First-principles data

| Formula | Symmetry | Case | Method | Average DOS within approximately ±0.2 eV of the Fermi level [states/eV per atom] |
|---|---|---|---|---|
| Zr5CN4 | P-6m2 | on the lattice of Nb5CN4 | DFT-PBEsol | 0.550 |